Simulation summary

[PBEsol] alpha-Al2O3 [R-3c], Be on Al's site, charge +3, Be relaxed off the site: minimum beryllium–oxygen separation within the combined coordination environment of Be and its starting site = 1.57 Å, Be–O stretching force constant for the nearest O among the neighbors of Be and of its initial site = 10.3 eV/Å², interatomic distance from Be to its 2nd nearest O among the neighbours of Be and of its original site = 1.59 Å, spring constant for stretching between beryllium and the 2nd closest oxygen atom adjacent to it or to its initial position = 9.0 eV/Å², Be–O distance for the 3rd nearest O atom among the neighbors of Be and of its initial site = 1.65 Å, longitudinal spring constant between beryllium and its 3rd nearest oxygen atom among the neighbors of its relaxed and initial positions = 5.0 eV/Å²